Ge2SnSi5 (space group R3m); RPBE (remark: doubtful: it includes the strain energy of another functional's geometry); formation energy referenced to the R3m phases of GeSi3 and GeSn3: 71.03 meV atom⁻¹